DFT results

Formula & Space group & Method & CBM effective mass [mₑ] \\
\hline
trigonal SnHf$_{2}$S$_{2}$Se$_{4}$ & P3m1 & r2SCAN+D3(BJ) & 0.46 \\